First-principles data

Compound & System & Theory & Remark & Result \\
\hline
the reaction MoO2I2* → MoO2I* + I* on Mo(321) & - & RPBE//rev-vdW-DF2 & it probably has a faster way to split & transition-state energy relative to the adsorbed reactant 0.15 eV; TS energy vs. gas-phase reactant -4.66 eV \\
formation of OH* and H* from H2O* on the Ru(0001) slab with EtCp preadsorbed at a surface density of 1.9 nm⁻² & 1.59 nm² cell & r2SCAN+rVV10//rev-vdW-DF2 & the same calculation in rev-vdW-DF2 missed its lab check on clean surfaces' barriers & transition-state energy relative to the adsorbed reactant 0.63 eV; activation energy of the reverse reaction from the separately adsorbed products 1.26 eV \\
reaction Rh(cod)* → Rh(cyclo[CH2CH2CHCHCH2CHCHCH])* + H* on Rh(211) & cod: 1,5-cyclooctadiene & r2SCAN+rVV10//rev-vdW-DF2 & the same calculation in rev-vdW-DF2 missed its lab check; the slab's lower magnetic state isn't used & transition-state energy relative to the adsorbed reactant 0.50 eV \\
elementary step CHCHCHCHCHO* + * → CHCHCHCCHO* + H* on Ir(111) & - & r2SCAN+rVV10//rev-vdW-DF2 & the same calculation in rev-vdW-DF2 missed its lab check & transition-state energy relative to the adsorbed reactant 0.44 eV \\